Formula; Symmetry; Theory; Calculated band gap [eV]
GaIn2As3; P3m1; vdW-DF-cx; 0.00